First-principles data

Calculations on AlGa2LuO6 in No. 146 (+2% uniaxial strain along [0001], other dimensions held) with DFT-PBE yield a mean nearest-neighbour (NN) spacing of 1.966 Å, a shortest bond length from Lu to its first coordination sphere of 2.158 Å and a longest Lu–X distance (X = first-shell neighbor) of 2.342 Å. With DFT-PBEsol, we obtain for a sheet of S4TaW (+3% biaxial strain in its plane) a mean nearest-neighbour (NN) spacing of 2.434 Å, a vertical height h between the lowest and highest atoms of 3.057 Å, a shortest bond length from S to its first coordination sphere of 2.426 Å and a longest S–X distance (X = first-shell neighbor) of 2.484 Å. With DFT-PBEsol, we obtain for a sheet of Cl6CoCr a mean nearest-neighbour (NN) spacing of 2.236 Å, a vertical height h between the lowest and highest atoms of 2.568 Å, a unit cell dimension a of 5.797 Å and an average of the 6 shortest interatomic distances from the Co site of 2.226 Å. With DFT-PBE, we obtain for Fe2Pt3Ni3 in Cmmm (+3% uniaxial strain along [010], other dimensions held) a mean nearest-neighbour (NN) spacing of 2.609 Å, a shortest bond length from Pt to its first coordination sphere of 2.631 Å and a longest Pt–X distance (X = first-shell neighbor) of 2.728 Å. Calculations on GeN8Si4Zr in No. 160 (+2% biaxial strain in the (11-20) plane, other dimensions held) with DFT-PBE yield a mean nearest-neighbour (NN) spacing of 1.880 Å, a shortest bond length from Si to its first coordination sphere of 1.758 Å and a longest Si–X distance (X = first-shell neighbor) of 2.057 Å. With DFT-PBEsol, we obtain for O2Ti in No. 136 (on the lattice of GeO2) a mean nearest-neighbour (NN) spacing of 1.892 Å and an average of the 6 shortest interatomic distances from the Ti site of 1.898 Å. With DFT-PBEsol, we obtain for Sn8SSe3Te4 in C2/m (on the lattice of Pb8SSe3Te4) a mean nearest-neighbour (NN) spacing of 3.068 Å and an average of the 6 shortest interatomic distances from the Sn site of 3.125 Å. With DFT-PBEsol, we obtain for Al6Nb4Si3Zn3 in No. 25 (on the lattice of Nb4Zn3Ga6Si3) a mean nearest-neighbour (NN) spacing of 2.605 Å and an average of the 12 shortest interatomic distances from the Al site of 2.784 Å.